First-principles data

Calculations on the RhZn (110) surface (Pm-3m) (14.7 Å film) with HSE yield a computed band gap Eg of 0.00 eV.